| compound | symmetry | system | functional | remark | result |
|---|---|---|---|---|---|
| SiC (carborundum) | P6₃mc, #186 | wurtzite structure, in shear on (0001) along [2-1-10], other stresses relaxed | r2SCAN meta-GGA | - | ΔV/V0 at shear strain γ = 1.4% 0.0 %; ΔV/V0 at shear strain γ = 3.5% 0.0 %; ΔV/V0 at shear strain γ = 7% 0.0 %; ΔV/V0 at shear strain γ = 10.5% -0.1 %; ΔV/V0 at shear strain γ = 14% -0.2 %; ΔV/V0 at shear strain γ = 17.5% -0.4 % |
| α-cristobalite SiO₂(101) at 4.9 NH₂/nm² | - | etch step (*O)SiF3 + HF(g) + NH3(g) → *OH + NH3(g) + SiF4(g) (HF breaking the last Si-O back bond, with NH3 as the proton's relay; once the site has reacted with 2 HF), 1.63 nm² cell | HSE06-D3(BJ)//r2SCAN+rVV10 with a CCSD(T) cluster correction | not checked against measurements; the surface is metastable, as it has a lower form | simultaneous adsorption energy of both reactant molecules (below zero when bound) -1.06 eV; ΔE (separated reactants → separated products) 0.31 eV; energy of reaction from infinitely separated reactants to surface-bound products prior to desorption -0.78 eV |
| MoSi₂ (moly disilicide) | I4/mmm, #139 | vacancy-assisted yttrium migration, on Mo's site, paired with a vacancy of Mo | PBEsol on r2SCAN geometries | not checked against measurements; an upper bound; activation energies built on it missed their lab check | activation energy for migration within the (001) plane 5.84 eV; upper bound on the barrier to 3D long-range migration, Em 8.63 eV; maximum saddle-point energy of the dopant-moving jumps, with the lowest dopant–vacancy pair as zero 5.84 eV |
| amorphous HfO2 on monolayer WS2 | - | O atom (bonded to 4 Hf at 2.06 to 2.44 Å; 4.2 Å from the defect's centre; 4.1 Å into the amorphous HfO2 from the other interface) at an O vacancy (charge +2; 6.2 Å into the amorphous HfO2 from the interface) in a stack | HSE06 ΔSCF on HSE06+D3(BJ) geometries | atoms' shifts narrowly missed their lab check; one small model of the interface; includes a wider rearrangement of the stack | O 1s core-electron binding energy shift (ΔCEBE), zeroed at the interior average of the amorphous HfO₂ film without the defect 0.67 eV |